Simulation summary

With harmonic transition-state theory on r2SCAN+rVV10//rev-vdW-DF2, we obtain for the elementary step H₂O* → OH* + H* on I-covered Mo(321) with 6.3 preadsorbed I atoms per nm² (1.11 nm² cell) (remark: the same calculation in rev-vdW-DF2 missed its lab check on clean surfaces' barriers) a base-10 logarithm of the forward reaction rate constant in s⁻¹ at 200 °C of 9.3, a base-10 logarithm of the forward reaction rate constant in s⁻¹ at 300 °C of 9.8, a base-10 logarithm of the forward reaction rate constant in s⁻¹ at 400 °C of 10.2 and a common logarithm of the rate constant of the back reaction in s⁻¹ per site, at 300 °C and unit coverages of -1.8.
With r2SCAN (VASP), we obtain for Cu interstitial at the (111) coherent twin boundary in GaP (gallium phosphide) (F4̄3m) (a rotation twin, charge +1, relative to its lowest site in the bulk on the polar fault's lower-energy side) (remark: not checked against measurements; uncertain by about 0.005 eV from the potential step across the fault) an E_site (5.9 Å from the fault midplane toward the anion face, neighbors: 4 P) of 0.001 eV and a site energy at 9.1 Å from the fault center toward the cation face, next to 4 Ga and 6 P of 0.488 eV.
Calculations on an F atom (bonded to Ta, and to Al of the surface; one of 3 alike) of intact adsorbed TaF5 on bare α-Al2O3(0001) (coverage 0.73 per nm²) with r2SCAN on r2SCAN+rVV10 geometries yield a ground-state q_Bader(F) of -0.79 e, a QTAIM charge of F in the presence of the core hole, including the hole's charge of -0.02 e, an adsorbate's uptake of Bader electrons in response to core ionisation (overstates the charge transfer) of 0.22 and a peak-to-peak variation of the initial-state fluorine 1s shift among like atoms of 0.36 eV.
With optB88-vdW on rev-vdW-DF2 geometries, we obtain for an ordered monolayer of the carboxylic acid C12H25NO2 (R-COOH → RCOO* + ½ H2, R = 11-aminoundecyl) on clean Au(111) (4.58 molecules per nm², 1 per cell) (remark: this kind of calculation missed its lab check; such changes were mostly too negative; noisy by about 0.05 eV; without the herringbone reconstruction) a WF shift vs. uncoated substrate of -0.81 eV.
Calculations on the reaction MeCpH* → (MeCp)* + H* on Si-terminated HfSi(210) (axes b < c < a) (MeCpH: 1-methylcyclopentadiene) with rev-vdW-DF2 (remark: the saddle is mainly another motion than the bond's breaking) yield a r(C···H) of the scissile bond in the transition structure of 1.14 Å, an abs(ν_imag) at the TS, rigid slab of 180 1/cm, a net Bader charge of the adsorbate at the transition state of -0.33 e and a ZPVE correction to the forward barrier height of -0.02 eV.
With rev-vdW-DF2, we obtain for the band of the antisymmetric Mo-Cl stretch of Cl bonded to Mo (one mode per cell) at the reacting site after the step O-H* + MoCl5 → O-MoCl4* + HCl on α-cristobalite SiO2(101) with 4.9 single silanols per nm² (1.6 nm² cell) (remark: the product may have lower forms) a mean length of the bonds involved in the stretch of 2.253 Å.
Calculations on the point defect Sc_Si in sinoite (disilicon dinitride oxide) (charge +1, spin 1, about C1 symmetry, nucleus: Si with 1 O at 1.61 Å and 3 N at 1.71 to 1.76 Å, 1.76 Å from the atom with the most spin) with DFT-HSE06 (remark: the isotropic part lacks core polarization) yield a ²⁹Si A-tensor principal component of least magnitude of 11.9 MHz, an intermediate-magnitude principal value of the ²⁹Si hyperfine tensor of 12.4 MHz and a largest-magnitude principal value of the ²⁹Si hyperfine tensor of 12.6 MHz.
With DFT-r2SCAN, we obtain for Si on In's site next to a vacancy of In in CuAu-I ordered InGaAs2 (P-4m2) (In and Ga in alternate (001) planes (the real alloy is mostly random), charge -2, Cs symmetry, local vibrational mode: the 3rd highest of 3) an isotopic shift Δν in the harmonic approximation (³⁰Si relative to ²⁸Si at the Si atom of the defect) of -9.2 1/cm.
Calculations on a Ga atom (neighbours O at 1.82, 1.85 and 1.91 Å; H at 1.63 Å; nearest metal In at 3.09 Å; 1.63 Å from the defect) at an O vacancy holding one H (charge +1; as H on metal; the missing O was bonded to 2 In and 1 Ga; nearest metals Ga at 2.0 Å, In at 2.3 Å, In at 2.7 Å, Zn at 3.7 Å and Ga at 3.8 Å) in amorphous In-Ga-Zn oxide (In:Ga:Zn = 10:1:1) with HSE06 on r2SCAN geometries (remark: such values missed their lab check; a learned potential made the glass) yield a ⁷¹Ga quadrupolar coupling constant C_Q of 19.3 MHz and an asymmetry ηQ of the quadrupole coupling tensor of 0.24.
With DFT-r2SCAN, we obtain for the (Y_Hf–Hᵢ) defect complex in o-hafnium oxide (Pca2₁) (charge +1, C1 symmetry, local vibrational mode: the highest of 2, mainly a stretch of O-H) a proportion of the vibrational mode's kinetic energy localised on the hydrogen of the defect of 0.94 and a modal KE fraction (O neighbour, 0.97 Å from defect H) of 0.06.
With PBEsol on HSE06 geometries, we obtain for the (F_O–v_Mg) defect complex in MgO (magnesium oxide) (charge +2, spin 3/2, about C2v symmetry, nucleus: F with 5 Mg at 2.09 to 2.18 Å, part of the defect, 3.05 Å from the atom with the most spin) (remark: HSE06, which gave the structure, may spread the hole too far) an atomic spin population (Voronoi partitioning) of 0.000 electrons.
With r2SCAN+rVV10, we obtain for the etch step (*Si)2SiF2 + Br2(g) → (*Si)SiBrF2 + *SiBr (Br2 breaking the Si-Si back bond; once the site has reacted with 1 F2) on Si(100)-(2×1), with one F on each dimer atom (1.18 nm² cell) a transition-state Si-Br distance, shorter of the two bonds made of 2.76 Å, a transition-state Si-Br distance, longer of the two bonds made of 4.35 Å, a TS bond distance of the Br–Br bond cleaved in the reaction of 2.51 Å and a TS bond distance of the Si–Si bond cleaved in the reaction of 2.92 Å.
Calculations on the reaction Ru(EtCp)2* → Ru(EtCp)* + (EtCp)* on Al-terminated RuAl(100) precovered with 4.3 C2H5 per nm² (1.61 nm² cell) with RPBE//rev-vdW-DF2 (remark: the saddle has no imaginary mode on a rigid slab; DFT didn't follow the whole path; the reactant is unbound in this method, so this means little) yield a transition-state energy relative to the adsorbed reactant of 2.96 eV.
Calculations on the reaction Cu(cyclo[CH2CH2CHCHCH2CHCHCH])* → Cu* + cyclo[CH2CH2CHCHCH2CHCHCH]* on Al/Cu-terminated η2-CuAl(001) (axes b < c < a) with harmonic transition-state theory on rev-vdW-DF2 (remark: this method missed its lab check on barriers; the saddle has no imaginary mode on a rigid slab) yield a base-10 logarithm of the forward reaction rate constant in s⁻¹ at 200 °C of 9.1, a base-10 logarithm of the forward reaction rate constant in s⁻¹ at 300 °C of 9.5, a base-10 logarithm of the forward reaction rate constant in s⁻¹ at 400 °C of 9.7 and a common logarithm of the rate constant of the back reaction in s⁻¹ per site, at 300 °C and unit coverages of 9.7.
Calculations on the (Al_Ti–Y_Ti) defect complex in anatase titanium dioxide (I4₁/amd) (charge -1, spin 1/2, about Cs symmetry, nucleus: O with 3 Ti at 1.92 to 2.00 Å, 2.69 Å from the atom with the most spin, mean of 2 alike) with PBEsol on HSE06 geometries (remark: this charge is never the stable one) yield an a_iso(¹⁷O) of -7.28 MHz, a ¹⁷O anisotropic HFCC A_aniso (A∥ = A_iso + 2A_aniso) of -9.16 MHz and an atomic spin population (Voronoi partitioning) of 0.057 electrons.
Calculations on silicon and cerium co-doped ZrO₂, monoclinic P21/c polymorph, 3.12% and 3.12% of cation sites respectively (stress-free, one quasi-random Zr30SiCeO64 cell) with DFT (LDA) (remark: not checked against measurements) yield a tr(ε∞)/3 of 5.28.
Calculations on the reaction Rh(CH2CHCHCH2)Cp(g) + 1/2 CH3OH(g) → Rh(s) + CpH(g) + CH2CHCHCH2(g) + 1/2 HCHO(g) with rev-vdW-DF2 (remark: this method missed its lab check, putting depositions too far uphill) yield a reaction energy from total electronic energies of 0.45 eV, a ΔG_rxn (200 °C, each gas at 1 bar) of -0.50 eV, a ΔG_rxn (300 °C, each gas at 1 bar) of -0.68 eV and a ΔG_rxn (400 °C, each gas at 1 bar) of -0.86 eV.
With r2SCAN+rVV10, we obtain for a vacuum-separated ZrO₂ (100) slab containing 6 cation planes and constructed from the non-centrosymmetric orthorhombic structure (space group Pca2_1) (polar axis c, with 1 × (3 O replaced by 2 N) on each face per 26 Å² cell) (remark: not checked against measurements) a ⟨d_bond⟩ in cation layer 1 from the surface (both faces averaged) of 2.085 Å, a ⟨d_bond⟩ in cation layer 2 from the surface (both faces averaged) of 2.138 Å and a ⟨d_bond⟩ in cation layer 3 from the surface (both faces averaged) of 2.146 Å.
Calculations on an In atom (bonded to 5 O; 3.82 Å from the defect) at an O vacancy holding two H (charge 0; as two H on metals; the missing O was bonded to 1 In and 3 Zn; nearest metals Zn at 1.8 Å, In at 1.9 Å, Zn at 2.0 Å, Zn at 3.2 Å and Zn at 3.2 Å) in amorphous InGaZnO4 of low density (4.75 g/cm³) with DFT-r2SCAN (remark: such values missed their lab check, which had only other elements; a learned potential made the glass; includes a lasting rearrangement of the glass; the sign means little, as η is near 1) yield a ¹¹⁵In nuclear quadrupole coupling constant (C_Q) of 68 MHz and an asymmetry ηQ of the quadrupole coupling tensor of 0.94.
With DD-r2SCAN, we obtain for the (La_Zr–P_Si) defect complex in zircon-type ZrSiO₄ (in its lowest form at each charge) (remark: not checked against measurements) a minimum principal component of the elastic dipole tensor, charge state -2, Fermi level at the valence band maximum (positive for expansion) of 29.1 eV, a middle of the three eigenvalues of the elastic dipole P, charge state q = -2, Fermi level pinned at the VBM, P > 0 for expansion of 32.9 eV and an elastic dipole tensor, max. principal value (q = -2, EF at VBM, > 0 for expansion) of 42.7 eV.
With DFT-r2SCAN, we obtain for an O atom (bonded to 2 Ga and 1 Zn; to 3 Ga and 1 Zn without the defect; 2.73 Å from the defect) at interstitial H (charge -1; as H on metal; nearest metals Ga at 1.6 Å, Ga at 1.6 Å, Ga at 2.9 Å, Ga at 3.0 Å and Ga at 3.3 Å) in Ga-Zn-O in the amorphous phase (Ga:Zn at. ratio 5:1) (remark: not checked against measurements; a learned potential made the glass; usually not the lowest form at this charge; without the cell's charged background, about 0.2 eV higher per unit of positive charge; with the core hole its sign may differ) an initial-state ΔBE(O 1s) vs. the O mean in the defect-free film of -0.17 eV and a ΔEB(O 1s, initial state) with respect to the same site in the defect-free cell of -0.01 eV.
Calculations on an anatase-phase TiO₂/ZrO₂ superlattice with (100) interfaces (2 and 2 cation planes in turn, stress-free, space group P2/c, the ideal anatase cell's axes) with DFT-PBEsol (remark: the same calculation in PBEsol on the r2SCAN+rVV10 structure missed its lab check) yield a high-frequency dielectric constant along a of 5.59, an electronic dielectric constant ε∞ along b of 5.27 and an electronic (ion-clamped) permittivity along c of 5.15.
Calculations on Zr–O bond cleavage in Zr(OH)₂F-OZr(OH)₃ (a cluster model of ZrO₂) by H₃PO₄ in aqueous solution (3 further explicit waters, etchant at 1 mol/L, a path on which the metal first binds the new group) with LC-ωPBE-D3(BJ)/SMD//B3LYP-D4 (remark: this method missed its lab check; the metal has fewer neighbors than in many solids, so may react far more easily than its film; the metal may hold too few waters; ωB97M-V's barriers on metals are below measured ones; forms with a further bridge, which can be much lower, were left out) yield an activation free energy at 25 °C (largest rise from the reactants or any earlier minimum, on or off the pathway) of 47.6 kJ/mol and a log10 of the per-bond transition state theory rate in s⁻¹ at 25 °C in 1 M etchant of 4.4.
With PBEsol + Kubo-Greenwood, we obtain for C atoms randomly occupying interstitial sites in Al₃Ti (titanium trialuminide) (I4/mmm) (D022 structure, 6.2 per 100 lattice sites, atoms at rest, averaged over directions) (remark: not checked against measurements; the extrapolation to zero broadening is over 20% unsure) a residual electrical resistivity of 60.2 micro-ohm cm and a residual electrical resistivity normalized by defect concentration of 9.6 μΩ cm per % of sites.
With PBE0-D3(BJ)/SMD//B3LYP-D4 with 12 explicit outer waters, we obtain for [WO₄]²⁻(aq) + C₆H₆O(aq) ⇌ [WO₃(C₆H₅O)(OH)]²⁻(aq) (ligand, in any protonation state: phenolate) (remark: not checked against measurements, and ωB97M-V/SMD's mean absolute error on binding constants is 2.5 log units) a log K at 25 °C of -5.7.
Calculations on one Zr atom on a free-standing 1H-MoSe₂ sheet missing one complete MoSe_6 trigonal prism with r2SCAN+rVV10 (remark: not checked against measurements; the empty opening is metastable; leaving the opening costs more) yield an activation energy for penetration of the sheet from its lowest-energy site of 0.54 eV.
With r2SCAN+rVV10//rev-vdW-DF2, we obtain for *Al(CH₃)₃ → *Al(CH₃)₂ + *CH₃ on the Al-terminated (100) facet of NiAl (remark: the same calculation in rev-vdW-DF2 missed its lab check; it probably has a faster way to split; an earlier saddle may be higher) a transition-state energy relative to the adsorbed reactant of 0.13 eV and a transition-state energy referenced to the vapour-phase reactant of -1.61 eV.
Calculations on the gas-phase ligand exchange WH2Cp2 + Al(C2H5)3 → WH(C2H5)Cp2 + AlH(C2H5)2 with PBE0-D3(BJ)//ωB97X-D3(BJ) (remark: not checked against measurements) yield an enthalpy change of the reaction at 298 K of 66.1 kJ/mol.
Calculations on the gas-phase reaction of ReF₆ with CH₃CH(CH₃)OH to form Re(CH₃CH(CH₃)O)F₅ by proton transfer and HF elimination with PW6B95-D3(BJ)//ωB97X-D3(BJ) (remark: the same calculation in ωB97M-V missed its lab check on transition metals' reaction enthalpies; strong spin-orbit coupling is left out) yield an enthalpy change of the reaction at 298 K of -63.1 kJ/mol.
Calculations on an In atom (bonded to 5 O at 2.07 to 2.28 Å) (the lower in coupling of 2 such) in In-Zn-O in the amorphous phase (In:Zn at. ratio 1:2) (defect-free, quenched sample 6) with DFT-r2SCAN (remark: such values missed their lab check, which had only other elements; a learned potential made the glass) yield a ¹¹⁵In nuclear quadrupole coupling constant (C_Q) of -193 MHz and an asymmetry ηQ of the quadrupole coupling tensor of 0.88.
Calculations on P bound to the Ti vacancy in AlTi₂C (P6₃/mmc) with RPBE on rescaled r2SCAN geometries (remark: not checked against measurements; the lone vacancy reconstructs, with one Al atom moved from its own site to a site of Ti) yield a common logarithm of the vacancy content per matrix atom that puts half of the P in P–vacancy complexes at 100 °C of -37.8, a common logarithm of the vacancy content per matrix atom that puts half of the P in P–vacancy complexes at 400 °C of -21.4 and a common logarithm of the vacancy content per matrix atom that puts half of the P in P–vacancy complexes at 800 °C of -13.9.
Calculations on Zn at the coherent interface of Cu(111) with two sheets of h-BN (one solute atom per 0.66 nm², matched at 1:1 surface cells, rotated by 0°, BN strained by 0.7% and 0.7%) with r2SCAN+rVV10 (remark: the same calculation in r2SCAN missed its lab check; an idealized interface, with no sites tried inside the BN) yield a change in ideal work of separation per segregant atom, Rice-Wang thermodynamic model, segregant on the Cu fracture surface (negative if embrittling) of -0.06 eV and a ΔW_sep (solute on the Cu fracture surface) of -0.01 J/m^2.